Simulation summary

amorphous SiO2 with 4.1 Si-CH3 per nm², recoil ejection of CH3 from the surface, recoil group: whole CH3, direction: outward normal, surface attachment: 1 C-Si bond, depth of group's C below highest atom: 0.82 Å, cell: 1.45 nm², temperature: 0 K by r²SCAN molecular dynamics (remark: not checked against measurements; a learned potential made the glass) -> outward kinetic energy left to the CH3 once it has escaped (estimated after a recoil of 4.993 eV) 0.19 eV, outward kinetic energy left to the CH3 once it has escaped (estimated after a recoil of 6.502 eV) 1.81 eV